Calculated properties

Calculations on the point defect Al_Zn (next to 3 In and 6 La) in In1 La1 Zn1 (P31m) (site fraction 1/9) with r2SCAN+D3(BJ)-ATM yield a substitutional energy of -0.02 eV.